a bilayer of GaSe-type In2SeTe (Se-In-In-Te from the bottom) in AbbA CbbC stacking, sites lettered from the bottom, anions in capitals by HSE06 on r²SCAN+rVV10 geometries (remark: not checked against measurements) → VBM relative to the vacuum level above (at 0.15 of the way from Γ to K) -5.524 eV, layer 1 character of the valence-band maximum (bottom layer = 1) 61 %, layer 2 character of the valence-band maximum (bottom layer = 1) 39 %, conduction band edge at Γ with respect to the vacuum level above the slab -4.025 eV, contribution of layer 1 from the bottom to the conduction band minimum 34 %, contribution of layer 2 from the bottom to the conduction band minimum 66 %
the reaction SiH3N(CH3)2* → SiH2N(CH3)2* + H* on Ru/Si-terminated CsCl-type RuSi(110) precovered with 6.2 CO per nm², 0.97 nm² cell by r²SCAN+rVV10//rev-vdW-DF2 (remark: the same calculation in rev-vdW-DF2 missed its lab check on clean surfaces' barriers; the surface itself rearranges; an adsorbed state may be short-lived) → E$_{a}$ from the adsorbed reactant 0.64 eV
Si(111) carrying a monolayer of CH$_{3}$, one on every top Si, one impact of a neutral 50 eV Ar atom, incident normal to the surface, aimed at a point 0.1 Å from the highest Si atom, on a line 0.96 Å from H 2.3 Å above the top and 0.99 Å from H 2.3 Å above the top, slab at 0 K, depths below the host's highest atom, with negative values above it by r²SCAN molecular dynamics (remark: one trajectory, not a mean) → depth of the projectile at t = 28 fs -2.09 Å, depth of the projectile at t = 40.7 fs -1.55 Å, depth of the projectile at t = 73.4 fs -0.51 Å, depth of the projectile at t = 143.6 fs 0.48 Å, depth of the projectile at t = 224.1 fs 0.60 Å, depth of the projectile at t = 304.7 fs -0.19 Å
tetragonal SrTiO$_{3}$ (I4/mcm, no. 140), Cr-for-Ti substitution, charge +1, spin 1/2, about C1 symmetry, nucleus: O with 1 Cr at 1.78 Å, 1 Ti at 2.13 Å and 3 Sr at 2.70 to 2.80 Å, 1.78 Å from the atom with the most spin, mean of 2 alike by DD-PBE0 on HSE06 geometries (remark: some of the distortion may be the host's own) → isotropic ¹⁷O HFCC -2.46 MHz, uniaxial hyperfine constant b of the oxygen-17 nucleus (A∥ = a + 2b) -13.6 MHz, C$_{Q}$(¹⁷O) -3.80 MHz, local spin population from Voronoi analysis 0.054 electrons